At the PBEsol level, NaNbN2 (space group R-3m) (+2% biaxial strain in the (0001) plane) shows an effective mass of electrons of 0.68 m0. According to PBE+D3(BJ), trigonal HfZrS4 (space group P-3m1) ([1-100] axis strained uniaxially by -2.4%) has an average lateral strain of 0.423 %.